## Ag2InGaTe4 (I-4), temperature: 600, bands: hse06, carriers: holes, doping: 19
perturbation theory (r2SCAN) results
electronic permittivity, as AMSET was given it: 9.9

## ordered In0.5Ga0.5Te (#160), temperature: 600, bands: hse06, carriers: electrons, doping: 19
perturbation theory (r2SCAN) results
electronic permittivity, as AMSET was given it: 8.7

## Zn2AuAlTe4 (#121), temperature: 600, bands: hse06, carriers: holes, doping: 19
perturbation theory (r2SCAN) results
electronic permittivity, as AMSET was given it: 9.0

## Ag2ZnO2 (#15)
perturbation theory (r2SCAN) results
electronic permittivity, as AMSET was given it: 5.5

## molybdenum(IV) telluride (#166), temperature: 600, bands: hse06, carriers: holes, doping: 19
perturbation theory (r2SCAN) results
electronic permittivity, as AMSET was given it: 15.2

## Zn2AuInSn2Te8 (#81), temperature: 600, bands: hse06, carriers: electrons, doping: 19
perturbation theory (r2SCAN) results
electronic permittivity, as AMSET was given it: 10.8

## digallium pentatelluride (#58)
perturbation theory (r2SCAN) results
electronic permittivity, as AMSET was given it: 12.0

## CsHgScTe3 (#63), temperature: 300, bands: hse06, carriers: holes, doping: 19
perturbation theory (r2SCAN) results
electronic permittivity, as AMSET was given it: 7.7

## Ag2CdGeTe4 (#82), temperature: 600, bands: hse06, carriers: electrons, doping: 19
perturbation theory (r2SCAN) results
electronic permittivity, as AMSET was given it: 11.7

## BaZrN2 (#129), temperature: 300, bands: hse06, carriers: electrons, doping: 19
perturbation theory (r2SCAN) results
electronic permittivity, as AMSET was given it: 6.8

## GeSbTe3 (#7)
perturbation theory (r2SCAN) results
electronic permittivity, as AMSET was given it: 13.2

## HgTe6 (#5), temperature: 300, bands: hse06, carriers: electrons, doping: 19
perturbation theory (r2SCAN) results
electronic permittivity, as AMSET was given it: 25.4

## ordered Mg0.2Zn0.8O (#156)
perturbation theory (r2SCAN) results
electronic permittivity, as AMSET was given it: 4.0

## Cs4CdGa12Sb6P4 (#8)
perturbation theory (r2SCAN) results
electronic permittivity, as AMSET was given it: 15.2

## AgCu3O2 (R-3m), temperature: 900, bands: hse06, carriers: electrons, doping: 19
perturbation theory (r2SCAN+U) results
electronic permittivity, as AMSET was given it: 6.9

## LiGa6Si (#64), temperature: 900, bands: hse06, carriers: holes, doping: 19
perturbation theory (r2SCAN) results
electronic permittivity, as AMSET was given it: 18.6